When AlMe3 adsorbed on hydroxylated anatase TiO2(001), with 4.7 terminal OH per nm² (coverage 0.78 per nm², intact) is calculated with RPA@PBEsol//r2SCAN+rVV10 (remark: not checked against measurements; the real surface's reconstruction is left out; counts from the monomer, though the vapour can be largely dimers; at best metastable, as a reacted form is lower in r2SCAN+rVV10), the adsorption energy, negative when adsorption is favourable is -1.18 eV.